Calculated properties

At the r2SCAN+rVV10 level, the P4/mmm MnPt(001)/Pnma Sb2Se3(100) interface shows a shortest nearest-neighbor distance across the interface of 2.43 angstrom and an interfacial dipole shift of 0.42 eV.
According to r2SCAN+rVV10, the P-31c Ti6O(0001)/P-3m1 SnS2(0001) interface has a shortest nearest-neighbor distance across the interface of 2.33 angstrom and an interfacial dipole shift of -1.06 eV.
At the r2SCAN+rVV10 level, the Pm-3m YZn(110)/I-43m Li3NbO4(110) interface shows a shortest nearest-neighbor distance across the interface of 2.14 angstrom and an interfacial dipole shift of 1.18 eV.
At the r2SCAN+rVV10 level, P63/mmc Zr(10-11) on F-43m VFeSb(110) shows a shortest nearest-neighbor distance across the interface of 2.48 angstrom and an interfacial dipole shift of -0.21 eV.
According to r2SCAN+rVV10, P63mc ZnO(0001)A on Fd-3m C(111) has a shortest nearest-neighbor distance across the interface of 1.35 angstrom.
According to r2SCAN+rVV10, P4/mmm MnAl(201) on Cmcm Ta3N5(001) has a shortest nearest-neighbor distance across the interface of 1.91 angstrom and an interfacial dipole shift of 0.98 eV.
At the r2SCAN+rVV10 level, the Pm-3m MgAg(111)/R-3c Al2O3(0001) interface shows a shortest nearest-neighbor distance across the interface of 2.18 angstrom and an interfacial dipole shift of 0.37 eV.
According to r2SCAN+rVV10, the Pm-3m LaPb3(110)/Pnma LaYO3(100) interface has a shortest nearest-neighbor distance across the interface of 2.24 angstrom and an interfacial dipole shift of 0.78 eV.
At the r2SCAN+rVV10 level, the Fddd TiSi2(010)/C2/m BiSe2(100) interface shows a shortest nearest-neighbor distance across the interface of 2.34 angstrom and an interfacial dipole shift of -0.77 eV.
At the r2SCAN+rVV10 level, the Fm-3m HoS(100)/C2/m HgCdO2(11-1) interface shows a shortest nearest-neighbor distance across the interface of 1.99 angstrom and an interfacial dipole shift of -1.86 eV.
At the r2SCAN+rVV10 level, the P-6m2 TaN(10-11)/P-421m BaSe3(101) interface shows a shortest nearest-neighbor distance across the interface of 2.49 angstrom and an interfacial dipole shift of 0.94 eV.
According to r2SCAN+rVV10, the P6/mmm ZrB2(10-11)/P21/c La2SiO5(010) interface has a shortest nearest-neighbor distance across the interface of 1.54 angstrom and an interfacial dipole shift of 1.43 eV.
According to r2SCAN+rVV10, the P42/mnm TaO2(100)/Pnnm PtO2(100) interface has a shortest nearest-neighbor distance across the interface of 1.79 angstrom and an interfacial dipole shift of -2.03 eV.
According to r2SCAN+rVV10, P4/nmm HfSiS(001) on F-43m GaP(100) has a shortest nearest-neighbor distance across the interface of 2.81 angstrom and an interfacial dipole shift of -0.42 eV.
At the r2SCAN+rVV10 level, Im-3m Ta(100) on Cmcm CaPtO3(001) shows a shortest nearest-neighbor distance across the interface of 1.95 angstrom.
At the r2SCAN+rVV10 level, the P63/mmc Hf(10-10)/P21/m Bi2In4S9(100) interface shows a shortest nearest-neighbor distance across the interface of 2.37 angstrom and an interfacial dipole shift of -1.07 eV.